First-principles data

With DFT-r2SCAN, we obtain for ScCu14Al (Amm2) a magnetic moment of 0.0 μB/atom.
With DFT-HSE06, we obtain for orthorhombic sodium iridium nitride (Na2IrN) (Cmcm) a computed bandgap energy of 0.3 eV.